| compound | symmetry | case | theory | mean outward displacement of first-shell atoms from the defect site [Å] | largest displacement of a host atom [Å] |
|---|---|---|---|---|---|
| Mn2IrCo3Ga2 | P-4m2 | Ga_Ir^0 defect, 32-atom host supercell | DFT-r2SCAN | 0.040 | 0.057 |
| Au4CuInSn6 | P1 | V_Sn^0 defect (next to 4 Au and 2 Cu), 24-atom host supercell | DFT-r2SCAN | 0.030 | 0.335 |
| Ca2MgZn4Ge3 | P-4m2 | Mg_Ca^0 defect, 30-atom host supercell | DFT-r2SCAN | -0.013 | 0.077 |
| AuNi5Te8 | I-4m2 | V_Te^0 defect (next to 4 Ni), 28-atom host supercell | DFT-r2SCAN | 0.524 | 1.534 |
| MgAuP | P3m1 | neutral Mg-on-Au antisite (3-fold site), 24-atom cell | DFT-r2SCAN | -0.034 | 0.159 |
| Fe2Co2Pt | R3m | Pt_Fe^0 defect (next to 6 Co and 6 Fe), 35-atom host supercell | DFT-r2SCAN | 0.053 | 0.145 |
| CdZnSSe | Pmm2 | V_Zn^0 defect (site 3 of 3), 24-atom host supercell | DFT-r2SCAN | -0.039 | 0.122 |
| ordered BaIn2.5Al1.5 | P-4m2 | V_In^0 defect (site 3 of 4), 30-atom host supercell | DFT-r2SCAN | -0.086 | 0.113 |